Simulation summary

Ir_2 cluster on a 1T-HfS2 monolayer, lowest-energy configuration found, surface reaction allowed | r²SCAN+rVV10 (remark: this method missed its lab check; it reacts with the surface, and a lower structure may well be missing) | cluster binding energy per atom vs. separated adatoms on the surface (positive = bound): 1.14 eV | formation energy per atom with respect to bulk metal: 1.57 eV | energy released per atom on forming the adsorbed cluster from free gas-phase atoms (positive if exothermic): 6.01 eV
gaseous FeOF⁻, quintet, anion of: fluorooxoiron | ωB97X-D3(BJ) | zero point energy (ZPE): 0.103 eV
gaseous La(tBu)Cl2, name: (tert-butyl)dichlorolanthanum | binary-encounter-Bethe (BEB) theory on Hartree-Fock orbitals with an ωB97M-V threshold (remark: not checked against measurements; Hartree-Fock's electronic state may differ from DFT's) | electron-impact total ionization cross section (TICS) at 8 eV: 0.0550 Å² | electron-impact total ionization cross section (TICS) at 10 eV: 0.556 Å² | electron-impact total ionization cross section (TICS) at 12 eV: 1.18 Å² | electron-impact total ionization cross section (TICS) at 15 eV: 3.87 Å² | electron-impact total ionization cross section (TICS) at 20 eV: 8.91 Å² | electron-impact total ionization cross section (TICS) at 30 eV: 15.6 Å²
TiAl3 (space group I4/mmm), Zr on Al's site, the lowest of the inequivalent sites, rich limits set by the pure elements or spontaneous vacancies, ignoring other compounds | RPBE on r²SCAN geometries (remark: not checked against measurements) | dissolution energy of Zr from bulk Zr (Ti-rich): -0.06 eV | dissolution energy of Zr from bulk Zr (Al-rich): 0.46 eV
amorphous oxide with a metal composition of In:Ga:Zn = 1:1:4, O atom (bonded to 1 Ga and 2 Zn; 2.07 Å from the defect) at interstitial H (charge +1; as a hydroxyl; nearest metals Zn at 2.3 Å, Zn at 2.5 Å, Zn at 2.5 Å, In at 2.6 Å and Ga at 2.7 Å) | r2SCAN (remark: not checked against measurements; a learned potential made the glass; without the cell's charged background, about 0.2 eV higher per unit of positive charge; with the core hole its sign may differ) | O 1s binding energy shift without final-state effects, relative to the O average in the defect-free film: -0.08 eV | initial-state O 1s core-level shift (CLS) from the same atom's binding energy in the pristine structure: 0.05 eV
clean Si(001)-2×1, band of the wag of AsH2 bonded to Ge (one mode per cell) at the reacting site after the step AsH3(g) → AsH2* + H* (at neighbouring atoms of two dimers in one row (bare Ge and bare Ge)), 2.4 nm² cell | PBEsol (remark: the product may have lower forms) | harmonic vibrational frequency: 559 cm-1
Mo (molybdenum) (space group Im-3m), stretched along [211], otherwise unconstrained | RPBE (remark: not checked against measurements) | ε_eng at peak tensile stress: 19.2 %
SiC (carborundum) (space group P63mc), Al substituting for Si at an a-type threading edge dislocation (TED), 4H, Burgers vector b = 1/3⟨11-20⟩, dislocation line ∥ [0001], (1-100) glide plane, most stable core found, one defect every 10.1 Å along the dislocation | dielectric-dependent r²SCAN hybrid on r²SCAN geometries (remark: the same calculation in r2SCAN missed its lab check in Si; may not be converged with the cell's size; a better reconstructed core would probably bind less) | defect–dislocation interaction energy at defect charge q = -1, with attraction counted as positive: 1.24 eV